First-principles data

According to r2SCAN-D4/SMD//B3LYP-D4, Sc–O bond cleavage by HF in the scandium silicate cluster model Sc(OH)2(H2O)-OSi(OH)3 in aqueous solution (3 additional explicit H₂O, etchant at 1 mol L⁻¹, path starting with binding of the new group at the metal center) (remark: this method missed its lab check; includes the metal's uptake of water; the metal may hold too few waters; forms with a further bridge, which can be much lower, were left out) has a free energy of the pre-reaction complex with respect to the isolated reactants at 25 °C of -69.2 kJ/mol, a Gibbs energy of activation Δ‡G for TS1 measured from the isolated reactants (formation of the Sc-F bond, 25 °C) of -44.5 kJ/mol, a free energy at 25 °C of the intermediate with the bond unbroken and a new non-aqua ligand on the metal centre, relative to the isolated reactants of -93.1 kJ/mol, a G_rel(TS2) at 25 °C (Sc–O bond rupture, isolated reactants = 0) of -45.7 kJ/mol and a G(product complex) − G(separated reactants) at 25 °C of -81.2 kJ/mol.

According to ωB97M-V/SMD//B3LYP-D4, In–O bond cleavage in In(OH)2(H2O)-OIn(OH)2(H2O) (a cluster model of In2O3) by Cl⁻ in aqueous solution (3 additional explicit H₂O, etchant at 1 mol L⁻¹, path starting with binding of the new group at the metal center) (remark: this method missed its lab check; includes the metal's uptake of water; the metal may hold too few waters; forms with a further bridge, which can be much lower, were left out) has a free energy of the pre-reaction complex with respect to the isolated reactants at 25 °C of -45.0 kJ/mol, a Gibbs energy of activation Δ‡G for TS1 measured from the isolated reactants (formation of the In-Cl bond, 25 °C) of -32.5 kJ/mol, a free energy at 25 °C of the intermediate with the bond unbroken and a new non-aqua ligand on the metal centre, relative to the isolated reactants of -61.2 kJ/mol and a G_rel(TS2) at 25 °C (In–O bond rupture, isolated reactants = 0) of -19.2 kJ/mol.

At the PBE0-D3(BJ)/SMD//B3LYP-D4 level, the aqueous cleavage of the Si-O bond of SiF3-OAl(OH)3⁻ (a cluster model of a silicate of Al) by water (in neat water with 3 additional explicit waters, associative route) (remark: this method missed its lab check; includes the metal's uptake of water; the metal may hold too few waters; forms with a further bridge, which can be much lower, were left out) shows a free energy of the pre-reaction complex with respect to the isolated reactants at 25 °C of 3.6 kJ/mol, a Gibbs energy of activation Δ‡G for TS1 measured from the isolated reactants (formation of the Si-O bond, 25 °C) of 21.0 kJ/mol, a Gibbs free energy of the first intermediate (adduct) relative to the separated reactants at 25 °C of 11.8 kJ/mol, a ΔG of TS2 vs. separated reactants (H transfer, 25 °C) of 24.6 kJ/mol, a relative free energy at 25 °C of the adduct formed as the second intermediate, with the sum of the isolated reactants set to zero of 5.8 kJ/mol and a G(TS3, H transfer) − G(isolated reactants) at 25 °C of 13.4 kJ/mol.

According to ωB97M-V/C-PCM//B3LYP-D4, the aqueous cleavage of the Si-N bond of Si(OH)F2-NHSiH3 (a cluster model of silicon nitride) by H2PO4⁻ (3 further explicit waters, etchant at 1 mol/L, associative path) (remark: this method missed its lab check) has a free energy of the pre-reaction complex with respect to the isolated reactants at 25 °C of -2.7 kJ/mol, a Gibbs energy of activation Δ‡G for TS1 measured from the isolated reactants (formation of the Si-O bond, 25 °C) of 8.0 kJ/mol, a Gibbs free energy of the first intermediate (adduct) relative to the separated reactants at 25 °C of -5.3 kJ/mol, a ΔG of TS2 vs. separated reactants (H transfer, 25 °C) of 21.4 kJ/mol, a relative free energy at 25 °C of the adduct formed as the second intermediate, with the sum of the isolated reactants set to zero of -0.7 kJ/mol and a relative Gibbs energy of TS3 (Si-N scission, 25 °C, separated reactants = 0) of 12.3 kJ/mol.